First-principles data

Q: What does r²SCAN give for V_O near the Al2O3/GaAs(001) interface (Ga-terminated GaAs) (5.9 Å into the amorphous Al2O3 from interface 2, the lower cation-terminated (001) face of GaAs against Al2O3, at a site bonded to 3 Al) (remark: one site in one model; one charge is only metastable; the glass itself may hold the carrier; includes a wider rearrangement of the stack; a lower structure may be missing; the same calculation in HSE06 missed its lab check)?
A: The energy of the +2/0 transition level relative to the valence-band edge of GaAs is 1.35 eV.

Task: estimate the r²SCAN result for an As vacancy near the interface of HfO2 on GaAs(110) (0.9 Å into the GaAs from interface 1, the upper (110) face of GaAs against HfO2, at a site bonded to 3 Ga + 1 Hf) (remark: one site in one model; includes a wider rearrangement of the stack; the defect moves or rebonds away from this site; not converged with the cell's size; the same calculation in HSE06 missed its lab check).
Answer: energy of the -1/-3 transition level relative to the valence-band edge of GaAs 0.75 eV